First-principles data

| formula | space group | method | remark | total magnetic moment per atom [μ_B/atom] |
|---|---|---|---|---|
| HoMo6S8 | R-3 | DFT-PBE | 4f moments left out | 0.00 |
| CuC₆N₂H₈Cl | No. 15 | r2SCAN+rVV10 | - | 0.00 |